First-principles data

At the HISS level, an O vacancy with added H near the interface of amorphous SiO2 on amorphous InGaZnO4 (0.7 Å into the amorphous InGaZnO4 from interface 2) (remark: one site in one model; a lower structure may be missing; not checked against measurements) shows an energy required to remove the H atom to a free atom, with the Fermi level at the CBM of amorphous InGaZnO4 of 2.52 eV.